First-principles data

Y2Sc2AlN5 [R3m] by MACE-MPA-0 (machine-learned potential) (remark: without LO-TO splitting) -> highest optical phonon frequency at Γ 632 cm^-1
monoclinic TaRbO3, uniaxially strained by +1.2% along [010] by GGA-PBEsol (remark: doubtful) -> conduction-band effective mass 2.70 m₀
NbHf2SiO8 [#115], under an applied pressure of 1.5 GPa by GGA-PBEsol (remark: doubtful) -> density of states N(E) averaged over approximately E_F ± 0.4 eV 0.221 states/eV per atom
Rb2KCs3Cl3Br3 [#35], (010) in-plane biaxial strain of +1.2% by GGA-PBE -> conduction-band effective mass 0.35 m₀
zinc blende BiIn by PET-OMat-S (machine-learned potential) -> formation energy 0.0 eV atom⁻¹
Fe2MgSr3O6 [#123] by PET-OMat-S (machine-learned potential) -> Hill shear modulus 58.31 GPa, E_Hill 144.2 GPa, c11 197.3 GPa, c12 95.59 GPa, c13 29.27 GPa, c33 147.4 GPa
PbK4CS [#160] by PBE+D3(BJ) -> formation energy 0.0 eV atom⁻¹
TaSc3O7 [#20] by GGA-PBEsol -> m_h* (harmonic average over directions) 1.868 m₀